First-principles data

We ran PBEsol ΔSCF on r²SCAN+rVV10 geometries on a C atom (bonded to 3 C and Y; one of 3 alike) of intact adsorbed Y(MeCp)3 on silanol-terminated SiO$_{2}$ (α-cristobalite, (101) face) with 4.9 single ≡Si–OH sites per nm² (0.61 nm⁻² coverage) (remark: not checked against measurements) and found that its core-level C 1s binding-energy shift (relative to C bonded to 3 C and Y in gaseous Y(MeCp)3) is -0.51 eV.
When a C atom (in C2H5; bonded to 2 H and C, and to Si of the surface) of reacted AlEt3 (split into C4H10AlCl (with Cl from the slab, with no bond to the surface) and C2H5 (on Si)) on Si(100)-(2×1), with one Cl on each dimer atom (coverage 0.85 per nm²) is calculated with PBEsol ΔSCF on r²SCAN+rVV10 geometries (remark: not checked against measurements; other products may be lower), the C 1s chemical shift referenced to C attached to 2 H, C and Al in triethylaluminum (TEA) vapor is -0.48 eV.